Calculated properties

r2SCAN+rVV10 predicts that Ir(111) with one in four surface atoms substituted by Al (remark: the added element's arrangement is assumed) has an Ir d-band center relative to EF, topmost layer of -2.10 eV.